Calculated properties

compound  symmetry  system  method  volume per atom [Å^3/atom]
BaMnGa2Ge  #123  +2.4% biaxial strain in the (100) plane  N12  21